We ran GFN1-xTB (tight binding) on Ag (R-3m) and found that its ΔE vs. BCC is -40.11 meV per atom.
When fcc Ta is calculated with DFT-PBEsol (remark: doubtful: it includes the strain energy of another functional's geometry), the ΔE vs. BCC is 266.6 meV per atom.
When face-centered cubic Li is calculated with DFT-PBE (remark: doubtful: it includes the strain energy of another functional's geometry), the ΔE vs. BCC is -5.45 meV per atom.
We ran spline MEAM (force field) on α-Ti and found that its ΔE vs. BCC is -111.1 meV per atom.
When K (Fm-3m) is calculated with PET-MAD-S 1.6 (machine-learned potential), the ΔE vs. BCC is -0.22 meV per atom.
When hcp Nb is calculated with DFT-PBEsol (remark: doubtful: it includes the strain energy of another functional's geometry), the ΔE vs. BCC is 308.8 meV per atom.
We ran LAK on hcp Ni (P6_3/mmc) (remark: doubtful: it includes the strain energy of another functional's geometry) and found that its ΔE vs. BCC is -78.84 meV per atom.